DFT results

Q: What does transition-state theory on r2SCAN+rVV10 give for the reaction [C2H3O2]* + Mo(PhEt)2 → [C2H3O2]Mo(PhEt)* + PhEt (Mo(PhEt)2 = bis(ethylbenzene)molybdenum) at a full inhibitor layer of acetic acid (bound by AcOH → C2H3O2* + ½ H2; 5.6 per nm²) on clean TiN(100) (cell footprint 1.78 nm², gas pressure set to 10 Pa) (remark: not checked against measurements; a spectator ligand has slipped on or left its metal; an unconfirmed saddle; with estimated vibrations)?
A: The Arrhenius activation energy E_a with the adsorbed state as initial state, T = 250 °C is 3.51 eV, the log10(ν / s⁻¹) of the reaction out of the adsorbed state at 250 °C is 12.8, the lg(k/s⁻¹) for the reaction starting from the adsorbed state, 250 °C is -21.0, the decadic logarithm of the reverse reaction rate constant, k in s⁻¹, at 250 °C is -1.9 and the log10 of the reaction probability at 250 °C is -34.8.

Task: estimate the DFT (LDA) result for GaN (wurtzite), Mg content 16.7% and Nb content 8.33% of cation sites (cell and ions relaxed to zero stress, one Ga36Mg8Nb4N48 SQS cell, single ferroelectric domain) (remark: the same calculation in r2SCAN+rVV10 missed its lab check).
Answer: piezoelectric charge constant d33 5.3 pm/V, piezoelectric charge constant d31 -2.3 pm/V, piezoelectric charge constant d15 -3.7 pm/V and piezoelectric strain coefficient d33,f of a laterally clamped film, along c 3.71 pm/V

Q: What does PBE0-D3(BJ) on r2SCAN+rVV10 geometries give for the reaction Si-N + HF → Si-F + H-N of one molecule with one Si-N bond in hydrogenated amorphous silicon nitride (a-SiN:H, 20 at.% H, Si44N62H26 supercell) (one site selected for a low-lying product, d(Si–N) = 1.86 Å, ∠Si–N–Si = 120° and 128° involving this bond, attacked Si with 4 N neighbors, leaving N with 3 Si) (remark: the same calculation in r2SCAN+rVV10 missed its lab check on reaction energies; the glass is a bond-switching model)?
A: The energy of reaction from the separated gas molecule and glass, negative when energetically favored is -1.96 eV.

Q: What does r2SCAN with half a core hole give for an O atom (neighbours Ga at 1.93 Å (which has 5 O), Zn at 2.02 Å (5 O), In at 2.24 Å (6 O), In at 2.26 Å (6 O)) in a-In–Ga–Zn–O with cation ratio In:Ga:Zn = 4:2:3 (pristine, quenched model 2, 1 eV broadening, energies calibrated against the measured ZnO peak) (remark: such values missed their lab check; a learned potential made the glass)?
A: The oxygen K-edge XAS onset (0.25 Mb cross-section threshold) is 531.66 eV, the intensity-weighted mean energy of the O K-edge absorption (528–548 eV) is 538.84 eV, the position of the 1st of 2 absorption peaks at the O K edge is 533.9 eV and the energy position of oxygen K-edge XANES peak 2 of 2 is 540.4 eV.

Q: What does r2SCAN+rVV10 give for the reaction Si-O + H2 → Si-H + H-O of one molecule with one Si-O bond in PSG with a cation fraction P/(P + Si) of 1/9 (model Si32P4O74) (single site picked for low TS energy, d(Si–O) = 1.63 Å, attacked Si coordination 4 O, leaving O coordination 2 Si, ∠Si–O–Si = 132°, results for the product) (remark: the glass is a bond-switching model)?
A: The QTAIM charge of the attacked Si center is 3.13 e, the net Bader charge on the departing O is -1.45 e, the Bader charge of the molecule-derived attacking H is -0.66 e and the Bader charge q(H) of the transferred atom is 0.66 e.

Task: estimate the r2SCAN + Landauer transport result for the CsCl-type RuAl(110) / one sheet of h-BN / CsCl-type RuAl(110) junction (bottom to top, 5:12:5 surface-cell match, max strain 1.4%, close-packed rows of each layer rotated 5° then 5° from the layer below, zigzag rows for the sheet) (remark: this method missed its lab check on sharp joins of pure metals; an idealized interface; a layer is distorted or partly rebuilt).
Answer: RA product 6.59 fΩ m², R̄ 90.0 % and Landauer–Büttiker conductance per unit area 0.1365 ×10¹⁵ S/m²

Q: What does rev-vdW-DF2 give for AsH3 adsorbed at the bare (110) facet of NiAl (coverage 1.08 per nm², reacted: split into AsH (on Al and Ni) and 2 × H (on Ni), 2 As-H bonds opened) (remark: the same calculation in r2SCAN+rVV10 missed its lab check; other products may be lower)?
A: The reaction energy for chemisorption from the gas, with reaction at the surface (negative = exothermic) is -1.77 eV.

Task: estimate the HSE06 ΔSCF on r2SCAN geometries result for an O atom (neighbours Ga at 1.89 Å (which has 4 O), Zn at 2.17 Å (4 O), In at 2.18 Å (5 O), In at 2.32 Å (5 O); 2.42 Å from the defect) at an O vacancy (charge +2; the missing O was bonded to 2 In, 1 Ga and 1 Zn; nearest metals Zn at 1.9 Å, In at 2.3 Å, In at 2.5 Å, Ga at 2.5 Å and Ga at 3.6 Å) in a-In–Ga–Zn–O with cation ratio In:Ga:Zn = 10:1:1 (remark: not checked against measurements; a learned potential made the glass; without the cell's charged background, about 0.2 eV higher per unit of positive charge).
Answer: O 1s core-level shift (CLS) from the mean O binding energy in the pristine film 0.73 eV